Compound & Space group & System & Method & Remark & Result \\
\hline
tungstenite (WS2) & P63/mmc & complex of Cl at the S position and interstitial H, 2H polytype, at the measured lattice, charge 0, atom: S with 3 W at 2.38 to 2.41 Å, 3.7 Å from the defect & DFT (r2SCAN) & - & QTAIM atomic charge of S in the ground state -0.69 e; defect-induced change in the Bader charge on sulfur -0.01 e \\
clean W(110) & - & S atom (in C6H5S; bonded to C, and to 3 W of the surface) of reacted PhSH (split into C6H5S (on W) and H (on W)), surface concentration Γ = 0.88 nm⁻² & r²SCAN on r²SCAN+rVV10 geometries & other products may be lower & Q_Bader of S (ground state) -0.49 e; QTAIM charge of S in the presence of the core hole, including the hole's charge -0.44 e; increase in the adsorbate's Bader electron population with the core hole (an overestimate of the charge transfer) 0.83 \\
clean monoclinic HfO2(-111) surface & - & S atom (in C2H5S; bonded to C, and to Hf of the surface; accepting an H bond from O) of reacted EtSH (split into C2H5S (on Hf) and H (on O)), surface concentration Γ = 0.76 nm⁻² & r²SCAN on r²SCAN+rVV10 geometries & other products may be lower & Q_Bader of S (ground state) -0.64 e; QTAIM charge of S in the presence of the core hole, including the hole's charge -0.36 e; increase in the adsorbate's Bader electron population with the core hole (an overestimate of the charge transfer) 0.30 \\
cubic TiN & Fm-3m & S at a vacancy trap on the N sublattice, S in 6-fold Ti coordination & DFT (r2SCAN) & - & net Bader charge of sulfur -1.32 e; V_Bader(S) 16.0 Å³ \\
clean Ru(0001) & - & S atom (in C4H9S; bonded to C, and to 3 Ru of the surface) of reacted BuSH (split into C4H9S (on Ru) and H (on Ru)), surface concentration Γ = 0.99 nm⁻² & r²SCAN on r²SCAN+rVV10 geometries & other products may be lower & Q_Bader of S (ground state) -0.33 e; QTAIM charge of S in the presence of the core hole, including the hole's charge -0.36 e; increase in the adsorbate's Bader electron population with the core hole (an overestimate of the charge transfer) 0.89 \\
cubic RuSi & Pm-3m & interstitial S (S_i) diffusion, S surrounded by 3 Si and 2 Ru at the rate-determining saddle point for three-dimensional diffusion & DFT (r2SCAN) & - & net Bader charge of sulfur -1.41 e; V_Bader(S) 13.7 Å³ \\
Si(100)-(2×1), with one H on each dimer atom & - & S atom (in F2S; bonded to 2 F, and to 2 Si of the surface) of reacted SF4 (split into F2S (on Si) and 2 × F (on Si)), coverage 0.85 per nm² & r²SCAN on r²SCAN+rVV10 geometries & other products may be lower & Q_Bader of S (ground state) -0.08 e \\